Within r2SCAN+rVV10, Hf$_{0.5}$Zr$_{0.5}$O$_{2}$:K (6.25 cat%) in the monoclinic P21/c phase with compensating V_O on 4.69% of sites (unstressed, disorder represented by a single Hf$_{15}$Zr$_{15}$K$_{2}$O$_{61}$ quasirandom cell) (remark: not checked against measurements; a more distorted form of the stress-free polar phase is lower) is found to have a total energy relative to the ferroelectric orthorhombic phase (Pca21) of -26.2 meV per formula unit.